Compound, Symmetry, System, Theory, Remark, Result
monoclinic hafnium oxide, "P21/c, no. 14", "complex formed by hafnium-site tantalum and hafnium-site lutetium, charge +1, spin 1/2, about C1 symmetry, nucleus: O with 3 Hf at 2.03 to 2.16 Å, 2.74 Å from the atom with the most spin", DD-PBE0 on HSE06 geometries, -, ¹⁷O isotropic hyperfine coupling constant -9.92 MHz; anisotropic part b of the ¹⁷O hyperfine interaction (A∥ = a_iso + 2b) -11.4 MHz; C_Q(¹⁷O) -1.38 MHz; Voronoi spin population of the atom 0.066 electrons
α-cristobalite SiO2(101) with a single-silanol density of 4.9 nm⁻², -, "reaction O-Zr(NMe2)3* + H2S → O-Zr(NMe2)2(SH)* + HNMe2 (co-reactant's ligand exchange; following O-H* + Zr(NMe2)4 → O-Zr(NMe2)3* + HNMe2; the grafted Zr is bonded to one O and one OH of the surface), 1.63 nm² surface cell", HSE06-D3(BJ)//r2SCAN+rVV10, not checked against measurements; the starting surface has a lower form, "adsorption energy E_ads of the reactant (negative = exothermic) -0.52 eV; overall reaction energy ΔE (isolated reactants → isolated products) -0.19 eV; reaction energy from separated reactants to separated products at the most favorable site found -0.57 eV; reaction energy ΔE from non-interacting reactants to adsorbed products, desorption not included -1.11 eV; desorption energy of the gaseous byproduct 0.92 eV"
3C-SiC, F-43m, "Ga on C's site, charge +1, 2 unpaired electrons, no free-carrier scattering, 1e20 defects/cm³", PBEsol (partly with r2SCAN force constants) + T-matrix and Boltzmann transport, "the same calculation in r2SCAN missed its lab check on dopants that give free carriers; leaves out scattering by the defect's spin or reorientation; may not be converged in the phonon mesh; rough, as its electronic state depends on the k-points; sensitive to a small gap between the defect's levels", LTC at 300 K with the defect modelled solely by its mass difference ΔM 226 W/(m K)
reaction CoCp(CO)2* → Co(cyclo[CCHCHCHCH])(CO)2* + H* on Co/Si-terminated CoSi(100) precovered with 2.6 N(CH3)2 per nm², -, 1.56 nm² surface supercell, harmonic transition-state theory on optB88-vdW//rev-vdW-DF2, "the same calculation in rev-vdW-DF2 missed its lab check on clean surfaces' barriers; may be too fast, as any rise to the separated fragments isn't counted", "common logarithm of the reaction probability per surface collision from the gas phase at 300 °C, layer blocking not included 0.0"
"amorphous multicomponent oxide with In, Ga and Zn cations in a mole ratio of 1:3:6", -, "O atom (bonded to 1 In, 1 Ga and 2 Zn; 2.61 Å from the defect) at interstitial H (charge -1; as H on metal; nearest metals Zn at 1.6 Å, Zn at 1.8 Å, Zn at 2.6 Å, Ga at 2.9 Å and Ga at 3.4 Å)", DFT-r2SCAN, "not checked against measurements; a learned potential made the glass; usually not the lowest form at this charge; includes a lasting rearrangement of the glass; without the cell's charged background, about 0.2 eV higher per unit of positive charge; with the core hole its sign may differ", initial-state chemical shift of the O 1s binding energy from its mean in the defect-free film -0.04 eV; initial-state O 1s core-level shift (CLS) from the same atom's binding energy in the pristine structure -0.19 eV
gaseous Ta(NtBu)(NEtMe)3, -, name: (tert-butylimido)tris(ethylmethylamido)tantalum (TBTEMT), G0W0@ωB97X-D3(BJ)//ωB97X-D3(BJ), not checked against measurements, "binding energy of the occupied level numbered 19 from the HOMO, degenerate sets counted once 14.7 eV; binding energy of the occupied level numbered 20 from the HOMO, degenerate sets counted once 15.1 eV; binding energy of the occupied level numbered 21 from the HOMO, degenerate sets counted once 15.5 eV; binding energy of the occupied level numbered 22 from the HOMO, degenerate sets counted once 15.7 eV; binding energy of the occupied level numbered 23 from the HOMO, degenerate sets counted once 16.2 eV; binding energy of the occupied level numbered 24 from the HOMO, degenerate sets counted once 17.1 eV"
"W(NtBu)2(NMe2)2 adsorbed on W(110), with half a layer of O in threefold hollows (2×1)", -, "undissociated, 0.59 molecules/nm²", rev-vdW-DF2, -, shortest bond length between an W atom of the adsorbate and an O atom of the surface 2.27 Å
otherwise clean InN(11-20), -, "reaction H2O(g) + CH3* → OH* + CH4(g) (exchange with a surface group; the molecule's H atom bonds to the surface group's C atom, and the rest of the molecule stays on the surface) at a surface In atom, a neighbouring N bears H, 1.40 nm² cell", HSE06-D3(BJ)//r2SCAN+rVV10, not checked against measurements, E_a from the adsorbed state 1.32 eV; TS energy vs. separated reactants -0.01 eV
sixfold-coordinated site on ScF3(100), -, "ligand transfer F* + Hacac → acac* + HF, which hands acac to a top Sc atom (originally bonded to 6 F), surface unit cell of 1.62 nm²", RPBE//r2SCAN+rVV10, r2SCAN+rVV10 missed its lab check on barriers; a higher saddle may lie on the way; a lower path may exist; a more strongly bound state lies off this path; the barrier may be largely the molecule's release from another site; the saddle covers only part of the step, "effective activation energy E_a,eff (largest uphill climb from any state to a later one, desorption included) 1.18 eV"
(0001)-oriented beta-Si3N4 with surface concentrations of 6.0 NH2/nm2 and 6.0 NH/nm2, -, "reaction N-Al(NH2)(OiPr)* + NH3 → N-Al(NH2)2* + iPrOH (co-reactant's ligand exchange; following N-H* + AlMe2(OiPr) → N-AlMe(OiPr)* + CH4 and then N-AlMe(OiPr)* + NH3 → N-Al(NH2)(OiPr)* + CH4; the grafted Al is bonded to one N and two NH2 of the surface), 1.50 nm² surface cell", HSE06-D3(BJ)//r2SCAN+rVV10, r2SCAN+rVV10 missed its lab check on barriers; other bonds change too, activation energy E_a measured from the adsorbed state 1.55 eV
reaction Pt(CH2CHCH2)2* → Pt(CH2CHCH2)* + CH2CHCH2* on Si-terminated PtSi(011) (axes b < a < c) precovered with 3.8 N(CH3)2 per nm², -, 1.58 nm² surface supercell, RPBE//rev-vdW-DF2, "the reactant is unbound in this method, so this means little", "E_TS − E_IS, with the adsorbed reactant as initial state 0.14 eV"
cubic indium oxide, -, "complex formed by indium-site tungsten and oxygen-site carbon, charge-state-specific ground-state geometry", DFT-HSE06, not checked against measurements, "lowest eigenvalue of the elastic dipole tensor in charge state +1, with the Fermi level at the VBM (positive for lattice expansion) -2.6 eV; elastic dipole P_mid (intermediate eigenvalue, positive for outward expansion of the crystal), charge +1, E_F = VBM -1.6 eV; maximum eigenvalue of the elastic dipole tensor P_ij for q = +1 and E_F = E_VBM (positive = expansive) 0.5 eV"
"Mo(211) slab, initially bare, with S surface coverage of 2.1 atoms per square nanometre", -, "removal of one surface atom as Mo(g), surface unit cell of 0.97 nm²", rev-vdW-DF2//r2SCAN+rVV10, not checked against measurements; an upper bound; r2SCAN+rVV10's magnetism here may be an artefact, "ΔE_removal at the most favorable site found, with any ligands drawn from the surface 7.54 eV"
Si(111) surface with each topmost Si atom bonded to one H atom, -, "etch step (*Si)2SiI2 → the surface without it + SiI2(g) (SiI2 leaving; once the site has reacted with 1 HI), 1.15 nm² supercell", HSE06-D3(BJ)//r2SCAN+rVV10, r2SCAN+rVV10 missed its lab check on barriers; the saddle may be that of another motion, "activation barrier 2.49 eV; largest forward energy span between any two states of the reaction profile, including desorption 3.37 eV"
corundum (alumina), -, "aluminum-site technetium, charge -1, spin 1/2, about C3 symmetry, nucleus: Al with 6 O at 1.84 to 2.02 Å, 2.76 Å from the atom with the most spin, mean of 3 alike", DD-PBE0 on HSE06 geometries, the isotropic part lacks core polarization, ²⁷Al isotropic hyperfine coupling constant 1.05 MHz; ²⁷Al dipolar hyperfine coupling b (A_∥ = a_iso + 2b) 0.69 MHz
interstitial H near the interface of amorphous HfO2 on amorphous Al2O3, -, "1.1 Å into the amorphous Al2O3 from interface 1, bonded to 1 O at charge +1, bonded to 1 Al + 1 Hf at charge -1", DFT-r2SCAN, one site in one model; its depth differs with its charge; the same calculation in HSE06 missed its lab check, (+1/-1) charge transition level above the VBM of amorphous HfO2 2.95 eV
ruthenium, "P63/mmc, no. 194", "W impurity on the (0001) surface, (01-19) vicinal, no reconstruction, terraces averaging 10.5 Å in width separated by alternating A- and B-type steps, for the close-packed A-step with a square microfacet, coverage of one W per 8.1 Å of step, W adatom in a threefold fcc hollow of the terrace", DFT-PBEsol, -, perpendicular distance d_⊥ above the bulk-terminated terrace 1.68 Å; d_min(W-Ru) 2.33 Å
zinc-blende gallium arsenide, -, "gallium-site tungsten, charge-state-specific ground-state geometry", DD-r2SCAN, the spin is unsure, "(+1/0) charge transition level above the VBM 0.96 eV; dε(+1/0)/dP, referenced to the VBM -13 meV/GPa; rate of change with pressure of E_C − E_T for the (+1/0) level 127 meV/GPa"
clean (111) surface of gold, -, "Si atom (in ClH2Si; bonded to 2 H and Cl, and to Au of the surface) of the adsorbed product of the step SiH2Cl2 → SiH2Cl* + Cl*, adsorbate coverage of 0.86 per nm²", r2SCAN ΔSCF on r2SCAN+rVV10 geometries, "its lab check passed, but had no case like this; the real surface's full reconstruction is left out; the product may have lower forms", "Si 2p3/2 BE (vs. E_F, one-point calibration to experiment) 100.05 eV"
Ir(111) surface with a 1/4 ML (2×2) oxygen overlayer in fcc hollow sites, -, "C atom (in C4H12N2Si; bonded to 3 H and N; one of 4 alike) of reacted SiH2(NMe2)2 (split into C4H12N2Si (on Ir and O), H (on O) and H (on Ir)), adsorbate coverage of 0.98 per nm²", r2SCAN ΔSCF on r2SCAN+rVV10 geometries, not checked against measurements; other products may be lower, "initial-state part of the C 1s shift (relative to C bonded to 3 H and N in gaseous SiH2(NMe2)2, after adding the adsorbate-free surface's work function) 1.63 eV"
SiH4* dissociation into SiH3* and H* on Si-terminated TaSi2(10-12) with 6.5 preadsorbed I atoms per nm², -, 1.53 nm² surface supercell, harmonic transition-state theory on r2SCAN+rVV10//rev-vdW-DF2, "the same calculation in rev-vdW-DF2 missed its lab check on clean surfaces' barriers; the surface itself rearranges; the layer rearranges into a higher form than its reference, and a lower one may exist; an adsorbed state may be short-lived; the barrier may be far too high, as the path may not begin at the reactant's lowest pose; the search may have missed a lower arrangement of the layer; getting through the layer probably has a higher barrier", "log₁₀(k_−1/s⁻¹), reverse step, per site with θ = 1 for each reacting adsorbate, T = 300 °C 11.4"
ruthenium aluminide, "Pm-3m, no. 221", "pair of substitutional silicon (replacing aluminum) and interstitial oxygen atoms, CsCl prototype, 108-site supercell, pair distance 3.36 Å, no common host neighbour, O coordinated by 2 Al", PBEsol on rescaled r2SCAN geometries, not checked against measurements, binding energy E_b (positive values indicate an attractive interaction) -0.069 eV
low-density non-crystalline InGaZnO4 (mass density 5.53 g/cm³), -, O atom (of those within 4 Å) whose 1s level changes most at an O vacancy holding one H (charge -1; with two electrons trapped on metals), r2SCAN ΔSCF, not checked against measurements; a learned potential made the glass; some sites may ionize in a larger cell; some sites aren't minima in HSE06; some sites include a lasting rearrangement of the glass; most sites are probably less stable than at charge +1, 1σ width of the O 1s core-level shift (CLS) distribution for 29 sites 0.55 eV
h-boron nitride, -, "complex formed by boron-site magnesium and boron-site carbon, at the measured lattice, charge 0, atom: N with 1 C at 1.30 Å, 1 B at 1.44 Å and 1 Mg at 1.94 Å, 1.3 Å from the defect", PBEsol ΔSCF on r2SCAN geometries, such values missed their lab check, ΔBE(N 1s) vs. defect-free bulk -0.48 eV